At the DFT-r2SCAN level, SrNiGe2 [Cmcm] shows a ΔHf of -0.55 eV atom⁻¹.
According to DFT-r2SCAN, Cu2 Li1 Sr2 [Cmmm, #65] has a ΔHf of -0.02 eV atom⁻¹.
At the DFT-r2SCAN level, Sr3Zr2O7 [Cmc21] shows a ΔHf of -3.48 eV atom⁻¹.
At the DFT-r2SCAN level, O8 Sc2 V3 [C2/m, #12] shows a ΔHf of -3.14 eV atom⁻¹.
According to DFT-r2SCAN, Al1 Si1 Ti1 [Cmcm, #63] has a ΔHf of -0.50 eV atom⁻¹.
According to r2SCAN+rVV10, Al1 Ga1 In1 Sb3 [Imm2, #44] has a ΔHf of -0.20 eV atom⁻¹.
According to DFT-r2SCAN, chalcopyrite CuGaS2 has a ΔHf of -0.71 eV atom⁻¹.
At the r2SCAN+rVV10 level, Ge1 P2 S6 [R3, #146] shows a ΔHf of -0.26 eV atom⁻¹.
At the DFT-r2SCAN level, BaSc2Si3O10 [P21/m] shows a ΔHf of -3.39 eV atom⁻¹.
At the r2SCAN+U level, Ni4 O8 Zn1 [R-3m, #166] shows a ΔHf of -0.95 eV atom⁻¹.
According to DFT-r2SCAN, NdZnSn [P63/mmc] has a ΔHf of -0.74 eV atom⁻¹.
According to r2SCAN+rVV10, delafossite CoPtO2 has a ΔHf of -1.12 eV atom⁻¹.
At the DFT-r2SCAN level, Li1 N3 V2 [C2/m, #12] shows a ΔHf of -1.13 eV atom⁻¹.
According to r2SCAN+U, Ba1 O11 Ti5 [P21/c, #14] has a ΔHf of -3.35 eV atom⁻¹.
According to r2SCAN+rVV10, Cu2Al2Te3Se [C2] has a ΔHf of -0.47 eV atom⁻¹.
According to r2SCAN+U+rVV10, MnTaOF5·4H2O [P21, #4] has a ΔHf of -1.96 eV atom⁻¹.
According to r2SCAN+U, Ge3 Ni2 O8 [Cmce, #64] has a ΔHf of -1.66 eV atom⁻¹.
At the DFT-r2SCAN level, Heusler AgAuZn2 shows a ΔHf of -0.15 eV atom⁻¹.
According to DFT-r2SCAN, F6 Mn2 Pb1 [P-31m, #162] has a ΔHf of -2.75 eV atom⁻¹.
According to r2SCAN+rVV10, C1 K2 N2 [C2/m, #12] has a ΔHf of -0.63 eV atom⁻¹.
According to r2SCAN+D4, C6H8N10 [P21/c, #14] has a ΔHf of -0.15 eV atom⁻¹.
At the rev-vdW-DF2 level, Bi1 S2 [C2/m, #12] shows a ΔHf of -0.35 eV atom⁻¹.
At the DFT-r2SCAN level, Al1 N2 Ti1 [R-3m, #166] shows a ΔHf of -1.57 eV atom⁻¹.
At the DFT-PBEsol level, Ge3 Ni2 Sc1 [I4/mmm, #139] shows a ΔHf of -0.56 eV atom⁻¹.
At the DFT-r2SCAN level, Co1 Na2 Se2 [Ibam, #72] shows a ΔHf of -0.91 eV atom⁻¹.
According to DFT-r2SCAN, Co1 H3 K1 [P63/mmc, #194] has a ΔHf of -0.23 eV atom⁻¹.
At the rev-vdW-DF2 level, Br1 Cl2 Si1 [C2/m, #12] shows a ΔHf of -1.08 eV atom⁻¹.
At the r2SCAN+U level, Cu3 Gd1 O7 Sr2 [Pmmm, #47] shows a ΔHf of -2.08 eV atom⁻¹.
At the r2SCAN+rVV10 level, Cd4 Te5 Zn1 [I-4, #82] shows a ΔHf of -0.52 eV atom⁻¹.
According to DFT-r2SCAN, Mo4 Ni1 Zr9 [P63/mmc, #194] has a ΔHf of -0.13 eV atom⁻¹.
According to DFT-r2SCAN, Zr2Cu7 [C2/m] has a ΔHf of -0.17 eV atom⁻¹.
According to DFT-r2SCAN, Cu1 Ga2 Ti3 [Cmmm, #65] has a ΔHf of -0.41 eV atom⁻¹.